Computed values

InGa3Al4N8 (space group P1) by BLYP (remark: doubtful: it includes the strain energy of another functional's geometry) → E<sub>mix</sub> (ref. GaAlN<sub>2</sub> and InAlN<sub>2</sub>, both Cm) 15.62 meV/atom